Task: estimate the r2SCAN with spin–orbit coupling result for holes in Bi2Sb2S3 (R-3m) (remark: The undoped crystal's own electrons and holes change the coefficient by 10 μV/K or more up to 10¹⁸ per cm³ at 300 K, up to 10²⁰ at 600 K and up to 10²⁰ at 900 K, and the second set's often at heavier doping and lower temperature too. Those values, of which some even have their sign reversed, hang on the gap, and on giving electrons and holes the same relaxation time. r2SCAN usually makes a gap too narrow. HSE06 gives these bands a gap of 0.20 eV).
Answer: thermopower S with 1e+18 carriers/cm³ at 600 K -11 μV K⁻¹, thermopower S with 1e+19 carriers/cm³ at 600 K 91 μV K⁻¹, thermopower S with 1e+20 carriers/cm³ at 600 K 180 μV K⁻¹ and thermopower S with 1e+21 carriers/cm³ at 600 K 45 μV K⁻¹

Task: estimate the HSE06 with spin–orbit coupling result for mobile electrons in Ba<sub>8</sub>As<sub>5</sub>F (I-4, #82).
Answer: thermopower S with 1e+18 carriers/cm³ at 600 K -504 μV K⁻¹, thermopower S with 1e+19 carriers/cm³ at 600 K -309 μV K⁻¹, thermopower S with 1e+20 carriers/cm³ at 600 K -140 μV K⁻¹ and thermopower S with 1e+21 carriers/cm³ at 600 K -52 μV K⁻¹